Calculated properties

| Crystal | Space group | Theory | Result |
|---|---|---|---|
| Y8Zn2S | C2/m | r²SCAN | bare plasma frequency ω_pl 1.74 eV; RMS Fermi velocity 2.56 ×10⁵ m/s; ρ_0 × λ 46.6 ×10⁻¹⁶ Ω m²; min. plasma freq. 0.65 eV; plasma frequency along the direction where it is highest 2.77 eV; product of bulk resistivity and mean free path (ρ_0λ) along the optimal axis 20.3 ×10⁻¹⁶ Ω m² |
| CoRh2Ir9 | P4/mmm | r²SCAN | bare plasma frequency ω_pl 5.09 eV; RMS Fermi velocity 3.77 ×10⁵ m/s; ρ_0 × λ 7.96 ×10⁻¹⁶ Ω m²; min. plasma freq. 4.48 eV; plasma frequency along the direction where it is highest 5.37 eV; product of bulk resistivity and mean free path (ρ_0λ) along the optimal axis 7.35 ×10⁻¹⁶ Ω m² |
| BaAsN | C2/m | r2SCAN+rVV10 | bare plasma frequency ω_pl 1.59 eV; RMS Fermi velocity 2.47 ×10⁵ m/s; ρ_0 × λ 51.8 ×10⁻¹⁶ Ω m²; min. plasma freq. 1.53 eV; plasma frequency along the direction where it is highest 1.65 eV; product of bulk resistivity and mean free path (ρ_0λ) along the optimal axis 50.5 ×10⁻¹⁶ Ω m² |
| HfAlSi | Cmcm | r²SCAN | bare plasma frequency ω_pl 4.84 eV; RMS Fermi velocity 5.86 ×10⁵ m/s; ρ_0 × λ 13.7 ×10⁻¹⁶ Ω m²; min. plasma freq. 4.32 eV; plasma frequency along the direction where it is highest 5.45 eV; product of bulk resistivity and mean free path (ρ_0λ) along the optimal axis 11.7 ×10⁻¹⁶ Ω m² |
| CeMnAl2 | Cmcm | r²SCAN | bare plasma frequency ω_pl 1.53 eV; RMS Fermi velocity 2.77 ×10⁵ m/s; ρ_0 × λ 62.9 ×10⁻¹⁶ Ω m²; min. plasma freq. 1.10 eV; plasma frequency along the direction where it is highest 1.79 eV; product of bulk resistivity and mean free path (ρ_0λ) along the optimal axis 46.2 ×10⁻¹⁶ Ω m² |
| ScRu4Ga3 | Pmmm | r²SCAN | bare plasma frequency ω_pl 4.71 eV; RMS Fermi velocity 4.58 ×10⁵ m/s; ρ_0 × λ 11.7 ×10⁻¹⁶ Ω m²; min. plasma freq. 3.22 eV; plasma frequency along the direction where it is highest 6.11 eV; product of bulk resistivity and mean free path (ρ_0λ) along the optimal axis 7.47 ×10⁻¹⁶ Ω m² |
| CaMg5 | F-43m | r²SCAN | bare plasma frequency ω_pl 4.78 eV; RMS Fermi velocity 7.48 ×10⁵ m/s; ρ_0 × λ 17.4 ×10⁻¹⁶ Ω m² |
| PdIn2Sn2 | I41/amd | r²SCAN | bare plasma frequency ω_pl 5.68 eV; RMS Fermi velocity 8.50 ×10⁵ m/s; ρ_0 × λ 13.9 ×10⁻¹⁶ Ω m²; min. plasma freq. 4.82 eV; plasma frequency along the direction where it is highest 6.06 eV; product of bulk resistivity and mean free path (ρ_0λ) along the optimal axis 12.4 ×10⁻¹⁶ Ω m² |
| ZrPd5Ge | P4/mmm | r²SCAN | bare plasma frequency ω_pl 2.87 eV; RMS Fermi velocity 4.50 ×10⁵ m/s; ρ_0 × λ 34.3 ×10⁻¹⁶ Ω m²; min. plasma freq. 2.75 eV; plasma frequency along the direction where it is highest 2.93 eV; product of bulk resistivity and mean free path (ρ_0λ) along the optimal axis 31.8 ×10⁻¹⁶ Ω m² |
| Ti6Nb2Pd | P-1 | r²SCAN | bare plasma frequency ω_pl 1.87 eV; RMS Fermi velocity 1.35 ×10⁵ m/s; ρ_0 × λ 20.9 ×10⁻¹⁶ Ω m²; min. plasma freq. 1.54 eV; plasma frequency along the direction where it is highest 2.17 eV; product of bulk resistivity and mean free path (ρ_0λ) along the optimal axis 16.7 ×10⁻¹⁶ Ω m² |
| Y8SnSb5 | I-4 | r2SCAN+rVV10 | bare plasma frequency ω_pl 1.63 eV; RMS Fermi velocity 2.22 ×10⁵ m/s; ρ_0 × λ 45.4 ×10⁻¹⁶ Ω m²; min. plasma freq. 1.62 eV; plasma frequency along the direction where it is highest 1.65 eV; product of bulk resistivity and mean free path (ρ_0λ) along the optimal axis 45.2 ×10⁻¹⁶ Ω m² |
| BaPd2In2 | I4/mmm | r²SCAN | bare plasma frequency ω_pl 4.27 eV; RMS Fermi velocity 6.02 ×10⁵ m/s; ρ_0 × λ 16.8 ×10⁻¹⁶ Ω m²; min. plasma freq. 1.88 eV; plasma frequency along the direction where it is highest 5.06 eV; product of bulk resistivity and mean free path (ρ_0λ) along the optimal axis 12.1 ×10⁻¹⁶ Ω m² |
| PtCuAu | Cmcm | r²SCAN | bare plasma frequency ω_pl 6.37 eV; RMS Fermi velocity 7.39 ×10⁵ m/s; ρ_0 × λ 9.59 ×10⁻¹⁶ Ω m²; min. plasma freq. 6.12 eV; plasma frequency along the direction where it is highest 6.67 eV; product of bulk resistivity and mean free path (ρ_0λ) along the optimal axis 8.71 ×10⁻¹⁶ Ω m² |
| Sc5Pd3 | P63/mcm | r²SCAN | bare plasma frequency ω_pl 2.43 eV; RMS Fermi velocity 2.22 ×10⁵ m/s; ρ_0 × λ 19.7 ×10⁻¹⁶ Ω m²; min. plasma freq. 2.22 eV; plasma frequency along the direction where it is highest 2.79 eV; product of bulk resistivity and mean free path (ρ_0λ) along the optimal axis 15.5 ×10⁻¹⁶ Ω m² |
| Ba3Np2N6 | I4/mmm | r²SCAN | bare plasma frequency ω_pl 1.50 eV; RMS Fermi velocity 1.96 ×10⁵ m/s; ρ_0 × λ 45.8 ×10⁻¹⁶ Ω m²; min. plasma freq. 0.36 eV; plasma frequency along the direction where it is highest 1.82 eV; product of bulk resistivity and mean free path (ρ_0λ) along the optimal axis 31.3 ×10⁻¹⁶ Ω m² |
| ScHf2Co4Si4 | Immm | r²SCAN | bare plasma frequency ω_pl 2.55 eV; RMS Fermi velocity 2.77 ×10⁵ m/s; ρ_0 × λ 22.9 ×10⁻¹⁶ Ω m²; min. plasma freq. 1.92 eV; plasma frequency along the direction where it is highest 3.20 eV; product of bulk resistivity and mean free path (ρ_0λ) along the optimal axis 16.0 ×10⁻¹⁶ Ω m² |